Q: What does AMSET in r2SCAN with spin-orbit coupling give for Li2ThSb2 (P-3m1) (temperature: 600, carriers: holes, doping: 19)?
A: The Seebeck coefficient calculated with AMSET at 600 K and a hole concentration of 10¹⁹ cm⁻³ is 377 μV/K.

Q: What does AMSET in r2SCAN with spin-orbit coupling give for KSbTe₂ (R-3m, no. 166) (temperature: 600, carriers: holes, doping: 19)?
A: The Seebeck coefficient calculated with AMSET at 600 K and a hole concentration of 10¹⁹ cm⁻³ is 587 μV/K.

Q: What does AMSET in PBEsol with spin-orbit coupling give for NaSbTe₂ (R-3m, no. 166) (temperature: 600, carriers: holes, doping: 19)?
A: The Seebeck coefficient calculated with AMSET at 600 K and a hole concentration of 10¹⁹ cm⁻³ is 541 μV/K.